Compound	Theory	Result
Al_Si at the a-Ti0.50Si0.50/Si contact (plane 3, site 1, 4 Si neighbours, sample 2)	HSE06 + SOC	E_seg (bulk → site) -1.35 eV; electron injection barrier shift 0.275 eV
P for Si in plane 1 (site 5, with 1 Ti and 4 Si as neighbours) at a contact of amorphous Ti0.50Si0.50 on Si, wide sample 6	r2SCAN (VASP, unrelaxed, cells: 2)	E_seg (bulk → site) -0.4 eV; electron injection barrier shift -0.089 eV
Ga replacing Si in atomic layer 2 of the interface between amorphous Ti0.50(Si,Ge)0.50 and Si0.5Ge0.5 (site 3, coordinated to 2 Ge and 2 Si, wide sample 6)	HSE06 (VASP, unrelaxed, spin: True)	E_seg (bulk → site) -0.43 eV; electron injection barrier shift 0.262 eV
In for Si in plane 1 (site 1, with 3 Ti and 3 Si as neighbours) at a contact of amorphous Ti0.50Si0.50 on Si, sample 7	HSE06 + SOC	E_seg (bulk → site) -1.25 eV; electron injection barrier shift -0.051 eV
a-Ti0.50(Si,Ge)0.50/Si0.5Ge0.5 (wide contact sample 6, dopant: As on Ge, plane 4, site 6, NN: 2 Ge, 2 Si)	HSE06 + SOC	E_seg (bulk → site) -0.78 eV; electron injection barrier shift -0.503 eV
Sb_Si at the a-Co0.50Si0.50/Si contact (plane 2, site 1, 4 Si neighbours, sample 4)	r2SCAN (VASP, relaxed, k points: 4, spin orbit: False)	E_seg (bulk → site) -0.71 eV; electron injection barrier shift -0.320 eV; excess volume introduced by the dopant 8.52 Å3
phosphorus dopant replacing germanium at site 7 of plane 1, next to 3 Ti, 1 Ge and 2 Si atoms, in an amorphous Ti0.50(Si,Ge)0.50 contact to Si0.5Ge0.5 (wide sample 2)	HSE06 (VASP, unrelaxed)	E_seg (bulk → site) -0.97 eV; electron injection barrier shift -0.073 eV
P_Si at the a-Co0.50Si0.50/Si contact (plane 3, site 3, 4 Si neighbours, sample 2)	r2SCAN (VASP, relaxed)	E_seg (bulk → site) -0.63 eV; electron injection barrier shift -0.590 eV; excess volume introduced by the dopant 0.0846 Å3
Se for Si in the film (site 1, with 3 Ge and 1 Si as neighbours) at a contact of amorphous Ti0.50(Si,Ge)0.50 on Si0.5Ge0.5, wide sample 1	HSE06 + SOC	E_seg (bulk → site) -2.35 eV; electron injection barrier shift -0.197 eV
P for Si in plane 3 (site 1, with 4 Si as neighbours) at a contact of amorphous Pt0.50Si0.50 on Si, sample 3	HSE06 + SOC	E_seg (bulk → site) -1.18 eV; electron injection barrier shift -0.690 eV
arsenic dopant replacing silicon at film site 1, next to 2 Ti and 4 Si atoms, in sample 6 of an amorphous Ti0.50Si0.50 contact to silicon	HSE06 + SOC	E_seg (bulk → site) -0.57 eV; electron injection barrier shift -0.176 eV
Sb_Si defect coordinated to 2 Ge and 2 Si at site 1 in plane 1 of Si0.5Ge0.5/a-Ti0.33(Si,Ge)0.67 junction sample 2	HSE06 + SOC	E_seg (bulk → site) -1.03 eV; electron injection barrier shift -0.300 eV
S for Si in plane 4 (site 1, with 1 Ge and 3 Si as neighbours) at a contact of amorphous Ti0.33(Si,Ge)0.67 on Si0.5Ge0.5, sample 4	r2SCAN (VASP, relaxed, k points: 4)	E_seg (bulk → site) -0.44 eV; electron injection barrier shift -0.385 eV; excess volume introduced by the dopant 3.65 Å3
In_Si defect coordinated to 3 Ge and 1 Si at site 1 in plane 3 of Si0.5Ge0.5/a-Ti0.33(Si,Ge)0.67 junction sample 4	HSE06 + SOC	E_seg (bulk → site) -0.8 eV; electron injection barrier shift 0.364 eV
Sb_Si at the a-Ti0.50Si0.50/Si contact (plane 4, site 1, 4 Si neighbours, sample 14)	r2SCAN (VASP, unrelaxed)	E_seg (bulk → site) -0.27 eV; electron injection barrier shift -0.552 eV
Sn_Si at the a-Ti0.50Si0.50/Si contact (plane 4, site 1, 4 Si neighbours, sample 14)	r2SCAN (our DFT code, on VASP's structure, k points: 4, spin orbit: False)	E_seg (bulk → site) -0.05 eV; electron injection barrier shift 0.009 eV